First-principles data

Calculations on NiGa35N36 (space group #156) with r2SCAN yield an E_form of -0.61 eV per atom.

Calculations on Be7CdSi8As4P12 (space group #1) with HSE06 yield an E_form of -0.36 eV per atom.

Calculations on Fe5SiB2 (space group #140) with revTPSS yield an E_form of -0.41 eV per atom.

Calculations on CuBe35Se36 (space group #8) with r2SCAN yield an E_form of -0.83 eV per atom.